Calculated properties

Formula; Space group; Case; Method; Remark; Result
Nb3Ir intermetallic; Pm-3n, cubic; silicon replacing iridium, 25% Si; TM; -; density of states within about 0.4 eV of the Fermi level 0.851 states/eV per atom
silver copper aluminum selenide (AgCuAl2Se4); I-42m, tetragonal; (100) face, 8.4 Å film; r2SCAN; -; computed band gap 0.95 eV
Sc5AuAl4 intermetallic; P4/mmm, tetragonal; (110) face, 9.5 Å film; r2SCAN; -; work function 3.60 eV
LaAgOSe; P4/nmm, tetragonal; (100) face, 10.2 Å film; HSE06; -; electron affinity 2.47 eV
Mg3RuPd2Sn3; P-62m; (10-10) surface, 19.7 Å film; HISS; doubtful; density of states within about 0.2 eV of the Fermi level 0.365 states/eV per atom
rubidium silver iron fluoride (Rb2AgFeF6); Fm-3m, cubic; mercury replacing silver, 1 in 4; r2SCAN; not the ground state; largest spin moment on one atom 4.231 μB
CoNiCu4; Cm; -; r2SCAN; -; formation energy 0.10 eV/atom
MgRhPdZn; F-43m; (110) surface, 4.3 Å film; vdW-DF-C09; doubtful: it includes the strain energy of another functional's geometry; surface energy 1.87 J/m2
rubidium platinum sulfide (Rb2Pt3S4); Fmmm, orthorhombic; neutral hydrogen interstitial defect, 36-atom cell; LDA; doubtful: the moment doesn't fit the electron count, so bands are partly filled on this k-mesh; "net spin moment of the cell 0.520 μB; largest spin moment on one atom 0.171 μB"
RbTlC2O6; R-3, rhombohedral; neutral vacancy on the thallium sublattice, 40-atom cell; HSE12; -; "computed widest gap near the Fermi level 2.730 eV; computed gap between filled and empty levels 0.000 eV; net spin moment of the cell 3 μB; largest spin moment on one atom 0.204 μB"
NbW3Mo2; P4/mmm; neutral Mo vacancy, 24-atom cell, from the pure elements; r²SCAN+D3(BJ)+SOC; doubtful: it includes the strain energy of another functional's geometry; formation energy 4.03 eV
hafnium zirconium titanium nitride (HfZr4TiN6); P3m1, trigonal; molybdenum replacing zirconium (site 1 of 4), 1 in 16; r²SCAN+rVV10+SOC; -; substitution energy 3.29 eV
MgHfZrPd intermetallic; P4mm, tetragonal; (110) face, 9.2 Å film; r2SCAN; -; computed band gap 0.00 eV
TaV4Ga3; Immm; (100) surface, 8.5 Å film; r²SCAN+SOC; -; density of states within about 0.2 eV of the Fermi level 0.686 states/eV per atom
scandium silver gallium sulfide (ScAg2GaS4); I-4, tetragonal; lead replacing gallium, 1 in 5; HSE06; doubtful: it includes the strain energy of another functional's geometry; substitution energy 2.09 eV
ordered HfPtS1.5Se2.5; -; tellurium replacing sulfur (site 1 of 3) in a sheet, 1 in 9; PBEsol; -; ionization energy 5.54 eV